Simulation summary

DFT-r2SCAN gives V4GaGeC2 in P-6m2 a density of 6.54 g/cc, an energy above the convex hull of competing phases of 2 meV atom⁻¹, an atomisation energy per atom of 5.64 eV/atom and a DOS at the Fermi level of 0.43 per eV per atom.